{"compound": "rhombohedral HgMgO2", "space_group": "R-3m, #166", "method": "HSEsol", "formation energy [eV/atom]": -1.59}
{"compound": "hexagonal NbTiB4", "space_group": "P6/mmm, #191", "method": "DFT-r2SCAN", "formation energy [eV/atom]": -0.96}
{"compound": "hexagonal Ga2Yb", "space_group": "P6_3/mmc, #194", "method": "DFT-r2SCAN", "formation energy [eV/atom]": -0.67}
{"compound": "triclinic Sn2Ti3O10", "space_group": "P1, #1", "method": "DFT-r2SCAN", "formation energy [eV/atom]": -2.72}
{"compound": "orthorhombic Sn3Rh7H2", "space_group": "Cmmm, #65", "method": "DFT-r2SCAN", "formation energy [eV/atom]": -0.31}
{"compound": "hexagonal Nb6TlTe3S5", "space_group": "P-6, #174", "method": "r2SCAN+rVV10", "formation energy [eV/atom]": -0.97}
{"compound": "orthorhombic GaHfGe", "space_group": "Cmcm, #63", "method": "DFT-r2SCAN", "formation energy [eV/atom]": -0.49}
{"compound": "tetragonal IrRbSi", "space_group": "P4/nmm, #129", "method": "optB86b-vdW", "formation energy [eV/atom]": -0.38}